First-principles data

compound & space group & case & theory & remark & result \\
\hline
isolated neutral N–Cs diatomic system & - & most stable electronic state found, E = 0 for the dissociated atoms & scalar-relativistic LDA & not checked against measurements & interaction energy at a separation of 1.8 Å -0.599 eV; interaction energy at a separation of 2 Å -1.044 eV; interaction energy at a separation of 2.2 Å -1.646 eV \\
rhombohedral YOF & R-3m & B on O's site & HSE06 & the host's gap may be too narrow & trap level E$_t$ − E$_v$ (+1/+3) 4.35 eV; trap depth E$_c$ − E$_t$ (+1/+3) 2.28 eV; trap level E$_t$ − E$_v$ (−1/+1) 4.61 eV; trap depth E$_c$ − E$_t$ (−1/+1) 2.02 eV; trap level E$_t$ − E$_v$ (−2/−1) 5.06 eV; trap depth E$_c$ − E$_t$ (−2/−1) 1.57 eV \\
β-Si$_3$N$_4$(0001) slab carrying 6.0 OH and 6.0 NH surface groups per nm² & - & reaction O-H* + MoO2Cl2 → O-MoO2Cl* + HCl at a full inhibitor layer of bis(dimethylamino)dimethylsilane (bound by SiMe2(NMe2)2 + H* → SiC4H12N* + C2H7N; 2.0 per nm²), 1.50 nm² of surface per supercell & r2SCAN+rVV10 & not checked against measurements; the slab has a lower form & E(adsorbed products) − E(separated reactants) 0.33 eV; reaction energy including product desorption, relative to the separated reactants 0.61 eV \\
gaseous B(SiH3)Cl2 & - & name: dichloro(silyl)borane & binary-encounter-Bethe (BEB) theory on Hartree-Fock orbitals with an ωB97M-V threshold & not checked against measurements & 100 eV total electron ionisation (EI) cross-section 11.3 Å²; 200 eV total electron ionisation (EI) cross-section 8.65 Å²; 500 eV total electron ionisation (EI) cross-section 4.91 Å²; 1000 eV total electron ionisation (EI) cross-section 2.93 Å² \\
wz-AlN with Si and compensating vacancies on 12.5% and 4.17% of the cation lattice sites, respectively & - & fully relaxed, single Al$_{40}$Si$_6$N$_{48}$ SQS & r2SCAN+rVV10 & - & mass per unit volume 3.254 g/cm³; effective polar phonon frequency for E ⊥ c 671 cm⁻¹; c-axis effective polar phonon wavenumber 608 cm⁻¹ \\
InGaZnO$_4$ (amorphous, low density, 4.75 g/cm³) & - & O atom (bonded to 2 In and 1 Zn; 4.00 Å from the defect) at interstitial H (charge -1; as a hydroxyl; nearest metals Zn at 2.5 Å, In at 2.7 Å, In at 2.7 Å, Ga at 2.9 Å and Ga at 3.6 Å) & HSE06 on r2SCAN geometries & such values missed their lab check; a learned potential made the glass; it may ionize in a larger cell; metals trap two of the electrons, and in HSE06 such forms are almost never as stable as charge +1 & ¹⁷O quadrupolar coupling constant C_Q 4.37 MHz \\
unsupported (011) nanosheet comprising 8 cationic layers of orthorhombic Pca21-Hf$_{0.5}$Zr$_{0.5}$O$_2$ & - & polar axis c, Hf and Zr in alternate planes, with 1 × (O replaced by NH) on each face per 37 Å² cell, faces named by its polarization as cut & LDA on r2SCAN+rVV10 geometries & not checked against measurements; the film left that phase as it relaxed, and what it became depends on the search; sensitive to the arrangement of H & vacuum level difference between the polar faces (positive minus negative) -0.03 eV \\
cyclo[CCHCHCH(O)CHCH]* + * → cyclo[CCCHCH(O)CHCH]* + H* over Mo(110) & - & - & rev-vdW-DF2 & this method missed its lab check & reaction barrier measured from the adsorbed reactant 0.37 eV \\
anatase polymorph of TiO$_2$ with 1 Gd and 1 Ta incorporated substitutionally at Ti sites for every 8 formula units & - & stress-free P1 structure, lowest-energy arrangement identified, parent anatase axes, a ≤ b & PBEsol & the same calculation in PBEsol on the r2SCAN+rVV10 structure missed its lab check & electronic dielectric constant along a 6.12; ε^∞_bb 5.92; cc component of the high-frequency dielectric tensor ε$_∞$ 5.44 \\
gas-phase reaction BaF2 → BaF + F & - & - & r2SCAN-D4//PBE0-D3(BJ) & not checked against measurements & BDE at 298 K 589.9 kJ mol⁻¹ \\
gaseous Te(iPr)2 & - & name: diisopropyltellurium & r2SCAN-D4//ωB97X-D3(BJ) & not checked against measurements & ionization energy without geometry relaxation 7.38 eV; adiabatic ionization energy 7.32 eV \\
the gas-phase dissociative electron attachment e⁻ + Si(NiPr2) → Si⁻ + NiPr2 & - & - & B2GP-PLYP-D3(BJ)//ωB97X-D3(BJ) & not checked against measurements & E$_{th}$ (thermochemical, 0 K) 2.63 eV \\
4H-silicon carbide & P6$_3$mc & O-B pair ($\mathrm{O_{i}}$–$\mathrm{B_{C}}$), 4H polytype, charge 0, spin 1/2, on the hexagonal site of C, about Cs symmetry, nucleus: C with 4 Si at 1.88 to 1.91 Å, 2.92 Å from the atom with the most spin & r2SCAN on HSE06 geometries & this charge is never the stable one & Voronoi atomic spin population ρ 0.109 electrons \\
gas-phase dissociative ionization e⁻ + B(OEt)2 → B(OEt) + OEt⁺ (rearranged) + 2 e⁻ & - & - & PBE0-D3(BJ)//ωB97X-D3(BJ) & not checked against measurements & E$_{th}$ (thermochemical, 0 K) 10.07 eV \\
W & Im-3m & Mo on W's site at the 1/2⟨111⟩ screw dislocation, Burgers vector 1/2⟨111⟩, line along ⟨111⟩, one defect per 8.2 Å of line & PBEsol & the same calculation in r2SCAN missed its lab check & dislocation binding energy E$_b$ (E$_b$ > 0 means attraction) 0.05 eV \\
amorphous 1:2:1 indium-gallium-zinc oxide & - & O atom (bonded to 2 Ga and 1 Zn at 1.85 to 1.96 Å), no defects, quench #1 & r2SCAN & such values missed their lab check; a learned potential made the glass & ¹⁷O quadrupolar coupling constant C_Q 4.70 MHz; quadrupolar asymmetry 0.45 \\
conversion of adsorbed CH$_2$C(O)CH$_2$O and adsorbed oxygen into adsorbed CH$_2$C(O)CHO and adsorbed OH on Cu(111) & - & - & r2SCAN+rVV10//rev-vdW-DF2 & not checked against measurements & ΔE of reaction with adsorbates at infinite separation 0.01 eV \\
CF$_2$ adsorbed on H-terminated Si(111), with one H on each top Si atom & - & molecular adsorption, coverage 0.87 nm⁻² & RPA@PBEsol//r2SCAN+rVV10 & not checked against measurements; at best metastable, as a reacted form is lower in r2SCAN+rVV10 & E$_{ads}$ (negative for stable adsorption) -0.02 eV \\
V_Mo in free-standing monolayer 2H-MoS$_2$ & - & - & rev-vdW-DF2 & not checked against measurements & uncharged-defect formation energy (μ_Mo from bulk bcc Mo) 7.11 eV; E$_{form}$ of the neutral defect, Mo-rich 7.11 eV; E$_{form}$ of the neutral defect, S-rich 4.44 eV \\
amorphous In-Ga-Zn oxide (In:Ga:Zn = 2:2:1) & - & O atom (of a hydroxyl; neighbours Ga at 1.86 Å (which has 4 O), In at 2.09 Å (6 O); H at 1.034 Å; 1.03 Å from the defect) at interstitial H (charge +1; as a hydroxyl; nearest metals Ga at 2.5 Å, Ga at 2.5 Å, In at 2.6 Å, Ga at 2.7 Å and In at 3.1 Å) & HSE06 ΔSCF on r2SCAN geometries & a learned potential made the glass; without the cell's charged background, about 0.2 eV higher per unit of positive charge & O 1s XPS binding energy shift vs. the mean over O atoms in the defect-free film 1.03 eV \\
isolated neutral Ti–Cs diatomic system & - & lowest-energy state found, separate α and β spatial orbitals & scalar-relativistic MP2 & unlike r2SCAN's & 2M_S at R = 0.4 Å 3; 2M_S at R = 1.5 Å 3; 2M_S at R = 1.6 Å 5 \\
NiCl$_2$ surface with (10$\bar{1}$4) orientation & - & reaction Ni(HCOO)* + Cl* + HCOOH(g) → Ni(HCOO)2* + HCl(g) at a top Ni atom (originally bonded to 5 Cl), periodic surface cell, 1.44 nm² in area & rev-vdW-DF2//r2SCAN+rVV10 & not checked against measurements & reaction energy of the ligand uptake step 0.48 eV \\
amorphous In-Ga-Zn oxide (In:Ga:Zn = 10:1:1) & - & O atom (bonded to 2 In and 1 Ga; 3.51 Å from the defect) at an O vacancy (charge +2; the missing O was bonded to 4 In; nearest metals In at 2.1 Å, In at 2.3 Å, In at 2.7 Å, In at 2.9 Å and In at 3.2 Å) & r2SCAN & not checked against measurements; a learned potential made the glass; without the cell's charged background, about 0.2 eV higher per unit of positive charge; with the core hole its sign may differ & initial-state contribution to the O 1s binding energy shift from the average over O atoms in the defect-free film -0.21 eV; defect-induced initial-state shift in the O 1s binding energy of the same atom -0.19 eV \\
reaction Ta(N(CH3)2)* + H* → Ta* + HN(CH3)2* on Al-terminated Al3Ta(110) & - & - & harmonic transition-state theory on RPBE//rev-vdW-DF2 & the saddle is only one stage's, and another may be higher; DFT didn't follow the whole path & log10 k$_{fwd}$ (s⁻¹ per site, unit coverages) at 200 °C -2.9; log10 k$_{fwd}$ (s⁻¹ per site, unit coverages) at 300 °C -0.2; log10 k$_{fwd}$ (s⁻¹ per site, unit coverages) at 400 °C 1.6; log10 of the backward rate constant in site⁻¹ s⁻¹ at 300 °C and unit coverages 7.3 \\